Relaxed structures from a DFT study of an As vacancy near the interface of Al2O3 on As-terminated In0.5Ga0.5As(001)

They can include metastable forms and reference structures, such as a clean host or a free molecule. Learned potentials proposed many of the starting structures, and made any amorphous part.

A periodic cell (Al58As55Ga24H4In24O81, charge -2, net moment 1 μB), relaxed in r2SCAN:
246
Lattice="11.849 0 0 0 11.7451 0 -0.5169 -0.4714 31.2563" pbc="T T T"
As 0.944 0.744 0.216
As 7.931 2.069 0.227
As 4.13 4.699 0.191
As 8.114 7.732 0.251
As 10.64 4.812 0.396
H 5.237 5.721 0.395
As 0.66 6.488 0.493
As 3.466 9.347 0.625
As 9.598 9.693 0.645
In 11.796 2.742 1.583
In 5.779 8.707 1.579
Ga 2.644 11.457 1.615
In 5.713 2.934 1.7
Ga 8.518 -0.006 1.757
Ga 2.617 5.697 1.905
Ga 8.996 5.922 1.857
In 11.681 8.592 1.906
As 4.1 1.289 3.028
As 10.079 1.368 3.126
As 7.381 4.41 3.128
As 4.175 7.172 3.196
As 7.25 10.161 3.223
As 1.414 4.103 3.312
As 1.386 10.123 3.318
As 10.122 7.259 3.526
Ga 8.681 2.812 4.605
Ga 2.84 2.708 4.708
In 5.71 5.713 4.729
Ga 2.799 8.625 4.702
In 11.58 11.602 4.71
In 5.654 11.653 4.672
In 11.71 5.623 4.811
Ga 8.642 8.725 4.801
As 7.324 1.342 6.108
As 1.411 1.284 6.164
As 4.172 4.179 6.188
As 10.011 4.204 6.186
As 1.448 7.167 6.191
As 7.268 7.227 6.212
As 4.123 10.134 6.164
As 10.028 10.153 6.235
Ga 2.792 5.679 7.637
Ga 8.649 5.716 7.65
In 5.774 2.757 7.695
In 11.651 2.754 7.663
In 11.653 8.625 7.668
In 5.709 8.719 7.726
Ga 2.763 11.568 7.664
Ga 8.656 11.62 7.661
As 4.157 1.276 9.13
As 10.039 1.291 9.123
As 1.403 4.252 9.096
As 4.127 7.152 9.102
As 10.014 7.169 9.115
As 1.407 10.102 9.124
As 7.323 4.266 9.16
As 7.309 10.201 9.185
Ga 2.789 2.779 10.557
Ga 8.699 2.763 10.618
In 11.605 5.681 10.591
Ga 2.766 8.599 10.587
Ga 8.643 8.633 10.631
In 11.652 11.57 10.605
In 5.681 5.721 10.658
In 5.772 -0.054 10.757
As 1.436 1.322 11.999
As 1.329 7.166 12.031
As 4.207 10.012 12.023
As 10.127 4.119 12.077
As 4.104 4.197 12.097
As 7.35 7.083 12.122
As 10.037 10.123 12.053
As 7.292 1.547 12.24
Ga 2.857 -0.175 13.359
Ga 8.76 -0.028 13.496
Ga 2.637 5.633 13.484
In -0.122 2.68 13.629
Ga 8.575 5.337 13.61
In 5.774 8.573 13.623
In 11.597 8.613 13.562
In 5.876 3.311 13.952
As 4.249 1.267 14.769
As 1.431 10.219 14.818
As 9.923 7 14.87
As 3.976 7.072 14.939
As 7.442 10.213 14.897
As 10.102 1.29 15.117
As 1.404 4.179 15.182
Ga 8.665 3.368 16.045
In 5.53 5.386 16.3
Ga 8.772 8.661 16.31
Ga 2.851 8.839 16.29
In 5.724 -0.189 16.399
Ga 2.799 2.368 16.422
In 11.527 5.742 16.518
In -0.14 11.469 16.589
As 6.585 7.79 17.434
H 8.572 0.624 17.535
As 0.764 7.946 17.504
As 7.383 1.563 17.595
As 2.079 0.479 17.811
As 4.728 9.535 17.819
As 4.529 3.352 17.862
As 10.629 9.404 17.907
As 10.004 4.549 18.322
H 1.087 7.652 18.956
Al 2.986 3.988 19.447
O 9.618 -0.209 19.691
O 1.407 4.709 19.775
O 6.918 5.898 19.85
Al -0.175 3.799 19.879
Al 6.927 7.84 19.853
Al 7.482 1.777 20.033
O 0.001 2 19.957
Al 8.687 5.741 19.982
Al 1.564 1.075 20.082
O 6.947 9.62 20.122
O 4.504 0.394 20.296
O 8.767 7.523 20.409
Al 8.332 10.691 20.435
Al 10.397 1.091 20.453
O 9.126 2.355 20.514
Al 5.618 10.848 20.528
Al 4.528 2.047 20.598
O 3.83 5.193 20.559
O 2.707 2.531 20.698
O 6.16 2.829 20.669
O 7.125 0.2 20.823
Al 5.498 5.756 20.866
Al 2.14 5.873 21.049
O 5.464 7.525 21.064
O 1.132 -0.082 21.303
O 2.633 7.555 21.406
O 11.176 3.836 21.638
O 8.777 4.981 21.622
O 0.392 6.406 21.617
Al 9.831 8.291 21.65
O -0.31 8.917 21.84
O 9.122 9.928 21.843
Al 9.332 3.33 22.013
Al 4.164 8.34 21.974
O 4.748 10.06 21.966
O 10.492 0.779 22.25
O 4.448 2.684 22.44
Al 6.197 3.331 22.421
O 6.255 5.143 22.409
Al 1.075 7.877 22.386
Al 0.647 10.424 22.363
O 2.01 4.782 22.503
Al 2.725 3.182 22.621
Al 0.209 4.997 22.635
O 7.81 2.581 22.666
Al 7.938 5.921 22.906
O 9.293 7.196 22.982
O 1.922 9.424 23.036
Al 9.743 10.943 23.147
Al 11.428 1.894 23.291
O 1.263 2.442 23.278
Al 4.805 11.004 23.527
O 5.9 0.76 23.735
O 10.095 3.006 23.69
O 4.113 7.746 23.692
O 11.396 10.76 23.796
O 8.476 0.05 23.999
Al 7.474 1.507 24.011
O 3.538 0.536 24.081
O 1.244 7.315 24.087
O 7.097 7.082 24.22
O 6.119 3.163 24.301
O -0.397 5.186 24.318
O 6.139 10.021 24.334
Al 4.639 1.969 24.388
O 8.321 4.886 24.387
Al 2.593 8.587 24.54
O 9.062 9.452 24.521
O 3.24 3.303 24.587
Al 8.817 7.737 24.616
Al 5.401 7.204 24.758
O 3.775 9.992 24.818
Al 9.96 4.311 24.89
Al 7.723 10.458 24.922
O -0.014 1.427 24.976
Al 6.679 4.645 25.076
Al 1.553 2.413 25.162
O 5.117 5.5 25.245
Al 0.833 6.089 25.31
Al -0.125 -0.255 25.365
Al 3.025 -0.277 25.634
O 7.905 1.68 25.806
Al 3.608 4.62 25.771
O 2.494 5.916 25.929
O 1.356 10.757 25.91
O 9.58 6.984 25.955
Al 5.323 9.869 25.952
O 4.945 1.974 26.237
O 1.003 3.703 26.211
O 2.461 1.315 26.258
O 5.329 8.111 26.294
O 2.256 8.458 26.305
O 9.868 3.476 26.445
O 10.339 0.065 26.47
Al 9.537 1.686 26.584
O 7.113 10.273 26.565
Al 6.555 2.346 26.743
O 6.816 4.111 26.731
O 0.317 6.72 26.895
O 4.413 11.119 26.857
Al 10.606 7.557 27.23
O 11.159 9.258 27.256
Al 1.153 9.573 27.32
O 3.524 3.867 27.427
Al 3.512 2.045 27.502
Al 2.165 7 27.455
Al 1.116 3.667 27.951
Al 5.217 7.635 28.026
Al 10.639 10.838 27.97
O 3.846 6.541 28.238
Al 7.698 10.034 28.227
Al 9.701 3.719 28.294
Al 6.762 4.858 28.325
O 9.387 1.943 28.361
O 6.904 2.043 28.413
O 6.598 6.594 28.401
O 8.405 8.478 28.364
O 0.481 11.14 28.361
O 1.86 2.141 28.596
O 1.786 8.46 28.644
Al 4.757 11.229 28.619
O 11.366 4.114 28.665
O 8.47 4.925 28.744
O 1.696 5.299 28.686
O 9.057 11.127 28.695
O 10.355 6.767 28.823
O 4.713 9.169 28.771
O 4.46 1.35 28.875
Al 3.627 4.899 28.954
O 6.553 11.186 28.982
Al 8.446 6.871 29.083
Al 8.004 0.82 29.188
O 5.43 4.114 29.202
O 2.988 11.049 29.177
Al 1.565 0.472 29.336
Al -0.07 5.739 29.337
Al 3.07 9.285 29.577
Al 5.671 2.367 29.688
H 9.516 9.432 30.475

A periodic cell (Al58As55Ga24H4In24O81, charge -1), relaxed in r2SCAN:
246
Lattice="11.849 0 0 0 11.7451 0 -0.5169 -0.4714 31.2563" pbc="T T T"
As 0.943 0.711 0.222
As 7.948 2.057 0.245
As 4.131 4.67 0.187
As 8.123 7.708 0.254
As 10.642 4.774 0.387
H 5.238 5.691 0.399
As 0.66 6.451 0.495
As 3.479 9.318 0.623
As 9.611 9.665 0.64
In 11.804 2.711 1.575
In 5.796 8.678 1.561
Ga 2.654 11.424 1.606
In 5.724 2.899 1.689
Ga 8.53 11.71 1.747
Ga 9.004 5.883 1.848
Ga 2.623 5.66 1.9
In 11.691 8.557 1.897
As 4.117 1.253 3.011
As 10.095 1.33 3.114
As 7.393 4.369 3.119
As 4.194 7.134 3.175
As 7.269 10.122 3.208
As 1.428 4.061 3.3
As 1.404 10.081 3.303
As 10.135 7.218 3.51
Ga 8.702 2.77 4.583
In 5.672 11.613 4.644
Ga 2.862 2.665 4.683
In 5.721 5.668 4.707
Ga 2.822 8.582 4.673
In 11.6 11.562 4.683
In 11.723 5.583 4.782
Ga 8.659 8.683 4.775
As 1.449 1.227 6.131
As 7.348 1.295 6.081
As 4.148 10.089 6.132
As 4.185 4.137 6.172
As 10.043 4.151 6.162
As 1.468 7.121 6.155
As 7.3 7.164 6.179
As 10.06 10.1 6.201
In 11.708 2.707 7.614
Ga 2.796 5.635 7.604
Ga 8.687 5.661 7.613
In 11.69 8.581 7.631
Ga 2.792 11.512 7.633
Ga 8.697 11.575 7.604
In 5.793 2.703 7.658
In 5.736 8.655 7.662
As 4.118 7.133 9.048
As 4.185 1.215 9.098
As 10.114 1.221 9.055
As 1.439 4.194 9.085
As 7.353 4.209 9.111
As 10.078 7.099 9.075
As 1.443 10.046 9.103
As 7.359 10.123 9.1
Ga 2.832 2.717 10.539
Ga 8.769 2.689 10.502
In 5.673 5.682 10.539
Ga 8.721 8.598 10.531
In 11.644 5.612 10.585
Ga 2.787 8.553 10.585
In -0.14 11.519 10.58
In 5.795 11.56 10.655
As 1.452 1.301 11.995
As 7.429 1.333 12.045
As 10.106 4.063 12.031
As 1.409 7.057 12.046
As 7.309 7.125 11.958
As 4.231 9.971 12.021
As 10.104 10.032 12.005
As 4.184 4.147 12.053
Ga 2.925 -0.158 13.346
Ga 8.375 5.317 13.315
Ga 8.895 -0.093 13.465
In 6.253 3.223 13.534
Ga 2.734 5.535 13.51
In 11.61 8.49 13.512
In -0.175 2.608 13.627
In 5.816 8.54 13.605
As 4.371 1.39 14.698
As 9.777 6.873 14.783
As 1.498 10.13 14.757
As 7.487 10.197 14.849
As 4.152 6.922 14.967
As 10.04 1.29 15.139
As 1.397 4.123 15.134
Ga 2.929 8.755 16.228
In 5.726 -0.193 16.288
Ga 8.81 8.649 16.251
Ga 2.829 2.379 16.368
In 11.49 5.712 16.387
In -0.104 11.453 16.453
In 5.691 5.614 16.745
Ga 7.833 3.837 16.962
As 0.769 7.886 17.413
H 8.672 0.914 17.536
As 6.599 7.998 17.53
As 7.305 1.522 17.738
As 2.089 0.49 17.757
As 10.672 9.382 17.815
As 4.687 9.642 17.805
As 4.492 3.408 17.864
As 9.958 4.662 18.337
H 1.039 7.517 18.86
Al 2.945 4.012 19.459
O 9.585 -0.202 19.715
O 1.357 4.727 19.769
O -0.024 2.008 19.935
Al -0.212 3.796 19.882
O 6.875 5.951 19.864
Al 6.891 7.91 19.924
Al 1.549 1.085 20.042
Al 8.641 5.81 20.029
Al 7.466 1.797 20.166
O 6.907 9.683 20.197
O 4.518 0.439 20.306
Al 10.386 1.091 20.473
O 9.128 2.378 20.535
O 8.73 7.577 20.458
Al 8.313 10.724 20.505
Al 4.502 2.088 20.623
O 3.792 5.224 20.561
Al 5.612 10.907 20.626
O 2.684 2.55 20.676
O 6.132 2.878 20.693
Al 5.455 5.801 20.894
O 7.123 0.233 20.956
Al 2.1 5.9 21.053
O 5.423 7.571 21.093
O 1.114 -0.075 21.264
O 2.602 7.577 21.416
O 11.142 3.877 21.625
O 8.745 5.018 21.642
O 0.359 6.436 21.625
Al 9.821 8.317 21.696
O -0.325 8.947 21.856
O 9.112 9.947 21.887
Al 9.317 3.366 22.029
Al 4.115 8.38 22.007
O 4.708 10.1 22.005
O 10.486 0.791 22.268
O 4.413 2.716 22.446
Al 6.164 3.375 22.448
O 6.224 5.184 22.425
Al 1.053 7.903 22.404
Al 0.642 10.455 22.364
O 1.973 4.8 22.5
Al 0.176 5.025 22.642
O 7.783 2.608 22.663
Al 2.696 3.209 22.655
Al 7.913 5.954 22.943
O 9.287 7.215 23.016
O 1.916 9.448 23.041
Al 9.736 10.949 23.196
Al 11.402 1.903 23.324
O 1.236 2.455 23.292
Al 4.782 11.029 23.569
O 5.877 0.789 23.748
O 10.079 3.036 23.695
O 4.089 7.765 23.712
O 11.401 10.788 23.813
O 8.461 0.077 24.016
Al 7.454 1.53 24.019
O 3.517 0.559 24.105
O 1.22 7.342 24.102
O 7.082 7.119 24.232
O 6.095 3.188 24.308
O 11.432 5.207 24.328
Al 4.618 1.989 24.414
O 8.296 4.903 24.406
O 6.126 10.053 24.358
O 9.056 9.485 24.544
O 3.219 3.327 24.596
Al 8.805 7.767 24.645
Al 2.573 8.611 24.562
Al 5.383 7.222 24.773
O 3.76 10.012 24.842
Al 9.941 4.335 24.912
Al 7.709 10.488 24.95
O -0.037 1.449 25.007
Al 6.661 4.655 25.107
Al 1.533 2.432 25.183
O 5.106 5.518 25.263
Al 0.816 6.107 25.324
Al -0.133 -0.238 25.392
Al 3.011 -0.257 25.661
O 7.885 1.7 25.816
Al 3.592 4.64 25.789
O 2.481 5.938 25.935
O 1.348 10.772 25.927
O 9.566 6.998 25.974
Al 5.312 9.885 25.978
O 0.99 3.729 26.222
O 2.446 1.338 26.276
O 4.931 1.996 26.253
O 5.318 8.127 26.306
O 2.241 8.474 26.323
O 10.318 0.073 26.482
O 9.853 3.489 26.458
Al 9.52 1.699 26.598
O 7.102 10.285 26.588
Al 6.541 2.353 26.772
O 6.802 4.116 26.753
O 0.302 6.734 26.911
O 4.405 11.143 26.874
Al 10.592 7.573 27.25
O 11.147 9.273 27.269
Al 1.14 9.586 27.34
O 3.509 3.882 27.439
Al 3.498 2.061 27.525
Al 2.152 7.012 27.472
Al 1.11 3.682 27.963
Al 5.209 7.645 28.037
Al 10.626 10.85 27.986
O 3.838 6.553 28.248
Al 7.689 10.04 28.25
Al 9.693 3.727 28.314
Al 6.755 4.871 28.343
O 6.892 2.049 28.438
O 9.375 1.952 28.373
O 6.591 6.606 28.409
O 8.403 8.486 28.373
O 0.469 11.157 28.366
O 1.849 2.154 28.612
Al 4.749 11.241 28.638
O 11.359 4.126 28.67
O 1.69 5.316 28.694
O 1.772 8.47 28.66
O 9.048 11.133 28.715
O 8.463 4.936 28.756
O 10.348 6.778 28.84
O 4.707 9.183 28.774
O 4.45 1.362 28.894
Al 3.619 4.912 28.967
O 6.544 11.194 29.003
Al 8.442 6.877 29.092
Al 7.995 0.825 29.206
O 5.423 4.126 29.212
O 2.979 11.056 29.188
Al 1.557 0.48 29.348
Al -0.075 5.75 29.34
Al 3.066 9.291 29.583
Al 5.657 2.381 29.711
H 9.531 9.393 30.469

A periodic cell (Al58As55Ga24H4In24O81, charge -1), relaxed in r2SCAN:
246
Lattice="11.849 0 0 0 11.7451 0 -0.5169 -0.4714 31.2563" pbc="T T T"
As 0.927 0.744 0.213
As 7.931 2.071 0.241
As 4.125 4.704 0.199
As 8.102 7.736 0.252
As 10.627 4.822 0.397
H 5.231 5.727 0.408
As 0.65 6.49 0.49
As 3.453 9.352 0.634
As 9.583 9.696 0.644
In 11.784 2.748 1.568
In 5.771 8.712 1.566
Ga 2.63 11.465 1.608
In 5.699 2.938 1.691
Ga 8.503 0 1.75
Ga 2.603 5.703 1.9
Ga 8.985 5.933 1.857
In 11.671 8.597 1.89
As 4.082 1.3 3.022
As 10.064 1.379 3.115
As 7.362 4.419 3.118
As 4.16 7.181 3.186
As 7.231 10.17 3.215
As 1.395 4.109 3.302
As 1.37 10.13 3.306
As 10.109 7.277 3.52
Ga 8.661 2.825 4.579
Ga 2.817 2.717 4.691
In 5.691 5.72 4.711
Ga 2.784 8.635 4.679
In 11.564 11.613 4.685
In 5.631 11.657 4.654
In 11.693 5.633 4.788
Ga 8.625 8.746 4.781
As 1.388 1.291 6.149
As 7.298 1.359 6.084
As 4.144 4.194 6.171
As 9.985 4.221 6.161
As 1.428 7.181 6.167
As 7.246 7.244 6.187
As 4.098 10.144 6.151
As 10.008 10.178 6.217
Ga 8.637 -0.088 7.623
In 11.613 2.76 7.622
Ga 2.767 5.697 7.605
Ga 8.631 5.743 7.608
In 11.643 8.653 7.626
Ga 2.736 11.576 7.642
In 5.731 2.753 7.664
In 5.683 8.723 7.696
As 1.374 4.252 9.049
As 4.119 1.283 9.117
As 10.008 1.318 9.112
As 7.292 4.28 9.105
As 4.097 7.163 9.082
As 10.002 7.198 9.074
As 1.378 10.121 9.109
As 7.269 10.248 9.134
Ga 2.734 2.78 10.526
In 11.615 5.706 10.521
Ga 8.66 8.739 10.519
In 11.623 -0.153 10.583
Ga 8.624 2.785 10.568
In 5.625 5.669 10.595
Ga 2.738 8.613 10.558
In 5.739 -0.035 10.744
As 1.369 1.357 12.001
As 10.106 4.128 12.025
As 1.305 7.178 12.008
As 7.237 7.242 11.953
As 4.166 10.029 11.999
As 10.008 10.155 12.041
As 4.054 4.177 12.063
As 7.261 1.568 12.224
Ga 8.924 5.932 13.078
Ga 2.789 -0.178 13.328
Ga 2.617 5.638 13.448
Ga 8.735 0.008 13.501
In 11.601 8.658 13.528
In 5.711 8.626 13.649
In -0.176 2.69 13.689
In 5.732 3.188 13.93
As 4.174 1.196 14.791
As 1.41 10.215 14.821
As 3.986 7.024 14.912
As 9.942 7.059 14.91
As 7.397 10.249 14.886
As 10.022 1.327 15.16
As 1.399 4.189 15.165
In 5.608 5.301 16.193
Ga 8.493 3.376 16.268
Ga 8.692 8.707 16.314
Ga 2.833 8.784 16.257
In 5.65 -0.237 16.445
Ga 2.777 2.369 16.438
In 11.517 5.681 16.539
In -0.178 11.482 16.58
As 6.573 7.744 17.42
As 0.724 7.923 17.464
H 8.51 0.469 17.595
As 7.342 1.431 17.681
As 2.053 0.469 17.807
As 4.545 3.372 17.802
As 4.689 9.444 17.806
As 10.591 9.396 17.873
As 10.018 4.513 18.362
H 1.046 7.646 18.919
Al 3.029 3.974 19.445
O 9.647 -0.224 19.712
O 1.444 4.688 19.78
Al -0.14 3.789 19.909
O 6.936 5.892 19.852
Al 6.942 7.833 19.851
O 0.022 1.991 19.982
Al 8.703 5.735 20.001
Al 1.577 1.061 20.088
Al 7.491 1.74 20.101
O 6.962 9.621 20.105
O 4.552 0.36 20.292
O 8.785 7.519 20.411
Al 10.416 1.081 20.477
O 9.139 2.341 20.533
Al 8.364 10.671 20.454
O 3.86 5.174 20.565
Al 5.672 10.841 20.601
Al 4.539 1.995 20.675
O 2.752 2.507 20.673
O 6.153 2.801 20.692
O 7.167 0.17 20.921
Al 5.519 5.753 20.874
Al 2.167 5.854 21.056
O 5.484 7.523 21.066
O 1.16 -0.099 21.309
O 2.657 7.537 21.411
O 8.789 4.972 21.636
O 0.416 6.39 21.618
O 11.195 3.828 21.659
Al 9.854 8.272 21.663
O -0.288 8.902 21.842
O 9.142 9.904 21.858
Al 9.347 3.322 22.03
Al 4.181 8.327 21.989
O 4.774 10.046 21.996
O 10.512 0.764 22.268
Al 6.206 3.326 22.443
O 6.267 5.134 22.415
Al 1.097 7.862 22.389
Al 0.667 10.411 22.373
O 4.454 2.656 22.468
O 2.031 4.771 22.514
O 7.818 2.571 22.674
Al 2.743 3.181 22.675
Al 0.228 4.993 22.652
Al 7.95 5.91 22.924
O 9.309 7.182 22.992
O 1.945 9.408 23.04
Al 9.757 10.916 23.17
Al 11.439 1.884 23.308
O 1.277 2.429 23.294
Al 4.819 10.987 23.56
O 10.104 2.996 23.705
O 4.13 7.732 23.704
O 5.915 0.747 23.754
O 11.415 10.741 23.808
O 8.493 0.038 24.013
Al 7.492 1.493 24.022
O 3.553 0.521 24.102
O 1.258 7.301 24.092
O 7.111 7.075 24.227
O 6.127 3.155 24.314
O -0.383 5.175 24.332
Al 4.655 1.951 24.415
O 8.33 4.874 24.4
O 6.155 10.008 24.357
O 9.077 9.445 24.53
O 3.253 3.295 24.602
Al 8.831 7.729 24.624
Al 2.607 8.574 24.551
Al 5.417 7.196 24.774
O 3.789 9.977 24.838
Al 9.972 4.303 24.906
Al 7.739 10.451 24.943
O -0.004 1.412 24.991
Al 6.691 4.633 25.096
Al 1.559 2.397 25.184
O 5.132 5.492 25.259
Al 0.843 6.083 25.324
Al -0.115 -0.271 25.378
Al 3.037 -0.291 25.654
O 7.917 1.671 25.816
Al 3.623 4.614 25.788
O 2.503 5.905 25.941
O 1.369 10.745 25.923
O 9.592 6.972 25.962
Al 5.339 9.857 25.975
O 1.011 3.689 26.228
O 2.474 1.304 26.274
O 4.958 1.962 26.255
O 5.345 8.1 26.311
O 2.262 8.444 26.314
O 10.348 0.053 26.481
O 9.879 3.466 26.459
Al 9.549 1.676 26.597
O 7.127 10.268 26.584
O 6.825 4.097 26.749
Al 6.569 2.333 26.758
O 0.325 6.708 26.912
O 4.426 11.108 26.874
Al 10.613 7.55 27.239
O 11.167 9.249 27.264
Al 1.161 9.56 27.33
O 3.539 3.857 27.439
Al 3.523 2.036 27.519
Al 2.176 6.989 27.468
Al 1.122 3.656 27.967
Al 5.228 7.625 28.043
Al 10.648 10.828 27.982
Al 7.708 10.026 28.246
Al 9.709 3.711 28.307
Al 6.77 4.846 28.342
O 3.857 6.532 28.251
O 9.397 1.934 28.375
O 6.915 2.033 28.428
O 6.608 6.583 28.415
O 8.414 8.469 28.374
O 0.49 11.128 28.37
O 1.871 2.133 28.61
Al 4.767 11.22 28.637
O 11.373 4.107 28.68
O 1.707 5.289 28.696
O 1.794 8.449 28.654
O 9.069 11.118 28.712
O 8.478 4.915 28.757
O 10.358 6.76 28.83
O 4.722 9.16 28.787
O 4.469 1.341 28.891
Al 3.635 4.89 28.965
O 6.564 11.178 29.003
Al 8.453 6.86 29.087
Al 8.017 0.812 29.202
O 5.438 4.104 29.221
O 2.996 11.042 29.189
Al 1.571 0.463 29.343
Al -0.06 5.738 29.331
Al 3.076 9.278 29.584
Al 5.681 2.357 29.698
H 9.493 9.434 30.473

A periodic cell (Al58As55Ga24H4In24O81, net moment 1 μB), relaxed in r2SCAN:
246
Lattice="11.849 0 0 0 11.7451 0 -0.5169 -0.4714 31.2563" pbc="T T T"
As 0.924 0.759 0.219
As 7.93 2.081 0.236
As 4.135 4.731 0.21
As 8.11 7.761 0.256
As 10.655 4.873 0.41
H 5.244 5.758 0.386
As 0.679 6.539 0.505
As 3.462 9.379 0.639
As 9.594 9.722 0.644
In 11.803 2.784 1.565
In 5.784 8.747 1.567
Ga 2.643 11.497 1.607
In 5.719 2.976 1.702
Ga 8.516 0.029 1.758
Ga 2.626 5.744 1.914
Ga 9 5.972 1.864
In 11.684 8.643 1.903
As 4.095 1.339 3.021
As 10.08 1.421 3.116
As 7.386 4.459 3.128
As 4.181 7.224 3.197
As 7.244 10.203 3.22
As 1.412 4.146 3.306
As 1.389 10.173 3.316
As 10.123 7.316 3.526
Ga 8.69 2.87 4.59
In 5.649 -0.041 4.651
Ga 2.842 2.76 4.693
In 5.716 5.767 4.718
Ga 2.803 8.679 4.689
In 11.583 11.663 4.688
In 11.709 5.673 4.786
Ga 8.641 8.786 4.786
As 7.314 1.409 6.085
As 1.413 1.341 6.153
As 4.165 4.244 6.177
As 10.016 4.267 6.184
As 1.439 7.224 6.168
As 7.268 7.288 6.203
As 4.117 10.2 6.158
As 10.024 10.223 6.215
Ga 2.759 -0.11 7.648
Ga 8.654 -0.039 7.611
In 11.67 2.824 7.639
Ga 2.78 5.747 7.604
Ga 8.653 5.788 7.625
In 11.656 8.698 7.623
In 5.768 2.821 7.666
In 5.711 8.788 7.695
As 4.148 1.354 9.121
As 10.044 1.359 9.089
As 1.421 4.314 9.095
As 7.325 4.326 9.133
As 4.095 7.242 9.064
As 10.018 7.26 9.09
As 1.391 10.174 9.108
As 7.301 10.306 9.144
In 11.608 5.758 10.535
Ga 8.666 8.782 10.547
In 11.644 -0.097 10.572
Ga 8.709 2.821 10.561
Ga 2.806 2.851 10.564
In 5.645 5.782 10.557
Ga 2.748 8.682 10.557
In 5.759 0.022 10.726
As 7.273 7.276 11.948
As 1.393 1.414 11.996
As 10.087 4.225 12.03
As 1.321 7.225 12.004
As 4.169 10.116 12.001
As 4.161 4.27 12.105
As 10.033 10.227 12.064
As 7.303 1.628 12.209
Ga 2.841 -0.061 13.344
Ga 8.437 5.567 13.309
Ga 2.659 5.707 13.422
Ga 8.682 0.035 13.488
In 11.554 8.638 13.519
In -0.121 2.864 13.588
In 5.736 8.668 13.558
In 6.108 3.53 13.881
As 4.291 1.44 14.67
As 9.808 7.019 14.807
As 1.425 10.242 14.772
As 3.986 7.129 14.885
As 7.413 10.262 14.89
As 10.204 1.332 15.132
As 1.452 4.255 15.145
In 5.535 -0.223 16.246
Ga 2.832 8.849 16.244
In 5.505 5.512 16.336
In 11.515 5.779 16.35
Ga 8.737 8.7 16.285
Ga 2.856 2.444 16.388
In -0.041 11.444 16.625
Ga 9.098 2.579 16.903
As 6.564 7.844 17.427
As 0.713 7.942 17.456
H 8.286 0.17 17.772
As 2.155 0.537 17.793
As 7.256 1.296 17.811
As 4.575 3.434 17.808
As 4.682 9.552 17.799
As 10.601 9.415 17.884
As 10.038 4.527 18.241
H 1.018 7.591 18.9
Al 3.007 3.942 19.438
O 9.625 -0.256 19.733
O 1.409 4.658 19.746
O 6.874 5.867 19.807
Al 6.91 7.82 19.845
O 0.006 1.946 19.948
Al -0.143 3.73 19.872
Al 8.617 5.679 19.976
Al 1.582 1.038 20.077
O 6.95 9.599 20.125
Al 7.485 1.712 20.238
O 4.559 0.351 20.303
O 8.78 7.454 20.372
Al 10.424 1.026 20.507
O 9.156 2.316 20.519
Al 8.352 10.637 20.49
O 3.82 5.154 20.557
Al 5.653 10.813 20.626
Al 4.511 1.978 20.708
O 2.729 2.483 20.669
O 6.127 2.786 20.704
Al 5.475 5.735 20.863
O 7.158 0.127 20.983
Al 2.136 5.833 21.04
O 5.458 7.506 21.054
O 1.128 -0.134 21.273
O 2.639 7.512 21.399
O 11.152 3.858 21.584
O 8.742 4.936 21.599
O 0.39 6.379 21.591
Al 9.852 8.217 21.638
O -0.303 8.878 21.834
O 9.133 9.841 21.863
Al 9.347 3.305 22.017
Al 4.155 8.305 21.994
O 4.75 10.022 22.003
O 10.505 0.724 22.282
O 6.242 5.121 22.394
Al 1.087 7.844 22.381
Al 0.649 10.389 22.368
O 4.424 2.649 22.474
Al 6.182 3.317 22.454
O 1.991 4.746 22.492
O 7.802 2.527 22.632
Al 0.194 4.979 22.626
Al 2.714 3.17 22.71
Al 7.922 5.884 22.913
O 9.288 7.144 22.972
O 1.935 9.389 23.028
Al 9.731 10.815 23.217
Al 11.414 1.824 23.344
O 1.239 2.405 23.3
Al 4.799 10.964 23.57
O 5.895 0.731 23.743
O 10.107 2.988 23.673
O 4.113 7.706 23.701
O 11.409 10.709 23.818
O 8.476 0.004 24.006
Al 7.477 1.462 24.01
O 3.536 0.501 24.103
O 1.244 7.28 24.077
O 7.096 7.048 24.216
O 6.124 3.137 24.301
O -0.403 5.16 24.309
Al 4.638 1.928 24.422
O 8.315 4.839 24.375
O 6.139 9.99 24.362
O 9.058 9.42 24.514
O 3.228 3.279 24.599
Al 8.815 7.697 24.611
Al 2.588 8.552 24.554
Al 5.399 7.169 24.774
O 3.772 9.953 24.839
Al 9.962 4.285 24.899
O -0.028 1.381 25.018
Al 7.718 10.431 24.957
Al 6.684 4.608 25.104
Al 1.532 2.376 25.201
O 5.122 5.463 25.254
Al 0.828 6.063 25.311
Al -0.131 -0.309 25.399
Al 3.024 -0.312 25.662
O 7.902 1.648 25.802
Al 3.607 4.595 25.794
O 2.487 5.884 25.929
O 9.579 6.944 25.946
O 1.361 10.723 25.93
Al 5.323 9.83 25.984
O 4.944 1.957 26.25
O 0.984 3.675 26.226
O 2.463 1.287 26.273
O 5.332 8.072 26.307
O 2.244 8.419 26.313
O 9.862 3.439 26.444
O 10.314 0.013 26.477
Al 9.53 1.646 26.598
O 7.114 10.237 26.592
Al 6.558 2.309 26.76
O 6.824 4.074 26.75
O 0.306 6.69 26.889
O 4.42 11.096 26.868
Al 10.596 7.523 27.234
O 11.151 9.226 27.255
Al 1.145 9.535 27.336
O 3.515 3.84 27.441
Al 3.502 2.02 27.528
Al 2.15 6.96 27.47
Al 1.103 3.644 27.968
Al 5.21 7.6 28.044
Al 10.625 10.796 27.988
O 3.839 6.507 28.242
Al 9.694 3.69 28.298
Al 6.759 4.828 28.347
Al 7.692 9.999 28.258
O 9.382 1.914 28.368
O 6.901 2 28.423
O 6.594 6.564 28.422
O 8.413 8.445 28.362
O 0.465 11.108 28.37
O 1.853 2.117 28.604
Al 4.751 11.201 28.637
O 11.355 4.083 28.682
O 1.683 5.277 28.694
O 1.778 8.425 28.655
O 9.05 11.097 28.719
O 8.467 4.893 28.76
O 10.348 6.736 28.827
O 4.703 9.14 28.774
O 4.455 1.321 28.892
Al 3.62 4.873 28.971
O 6.546 11.152 29.01
Al 8.446 6.844 29.097
Al 8.002 0.789 29.21
O 5.423 4.077 29.21
O 2.972 11.023 29.167
Al 1.55 0.446 29.34
Al -0.089 5.708 29.366
Al 3.059 9.262 29.581
Al 5.671 2.335 29.699
H 9.514 9.451 30.475
